Calculated properties

1. CaIn4Ga2 (Cmmm, no. 65): r²SCAN 3d-projected local density of states at the Fermi level per eV per calcium atom 0.33, 5s-projected local density of states at the Fermi level per eV per indium atom 0.17, 5p-projected local density of states at the Fermi level per eV per indium atom 0.27, 4s-projected local density of states at the Fermi level per eV per gallium atom 0.060, 4p-projected local density of states at the Fermi level per eV per gallium atom 0.36